Calculated properties

(100)-(2×1) Si$_{0.5}$Ge$_{0.5}$ with one F on each dimer atom, etch step (*Ge)2(*GeF)SiF + HF(g) → (*Ge)2SiF2 + *GeHF (HF breaking the Si-Ge dimer bond), starting geometry around one Si atom: Si-F bond of 1.59 Å, Si-Ge bonds of 2.38, 2.39 and 2.46 Å, in a cell of 1.22 nm²; HSE06-D3(BJ)//r²SCAN+rVV10 (remark: not checked against measurements; one random arrangement of the alloy); adsorption energy before reaction (negative if bound) -0.33 eV; energy of reaction, separated reactants to product -1.46 eV
amorphous SiO2 with 4.1 OH per nm², reaction MoF6 → MoF5* + F* at a full inhibitor layer of acetic acid (bound by AcOH + OH* → C2H3O2* + H2O; 3.4 per nm²), 1.45 nm² cell, gas at 10 Pa; transition-state theory on rev-vdW-DF2//r²SCAN+rVV10 (remark: not checked against measurements; an unconfirmed saddle; one patch of a glass that a learned potential made; the product can fall back, so it assumes a further step that takes 1 s; the slab has a lower form; with estimated vibrations); log10(r$_{net}$ / s⁻¹) per site at 250 °C, competing reactions neglected -15.3; log10(r$_{net}$ / s⁻¹) per site at 400 °C, competing reactions neglected -15.2; log10(r$_{net}$ / s⁻¹) per site at 550 °C, competing reactions neglected -15.1
substrate-free film of 8 cation planes cut parallel to (100) from a halite-type MgO crystal (Fm-3m), (2×2) cell, 5 H$_2$O(ads)/35 Å² on each side; r²SCAN+rVV10 (remark: the same calculation in HSE06 missed its lab check; some molecules are loosely bound and turn easily; sensitive to the arrangement of H; the k-mesh can miss a band edge); ionisation potential from the bulk valence band maximum averaged over the two faces 4.58 eV
amorphous Ga-Zn-O with Ga:Zn = 1:2, O atom (bonded to 4 Zn; 3.33 Å from the defect) at an O vacancy holding one H (charge -1; as H on metal; the missing O was bonded to 4 Zn; nearest metals Zn at 1.6 Å, Zn at 1.8 Å, Zn at 1.9 Å, Zn at 2.1 Å and Zn at 2.9 Å); r²SCAN (remark: such values missed their lab check; a learned potential made the glass; it may ionize in a larger cell; metals trap two of the electrons, and in HSE06 such forms are almost never as stable as charge +1); C_Q(¹⁷O) 1.79 MHz; asymmetry parameter η of the electric field gradient tensor 0.20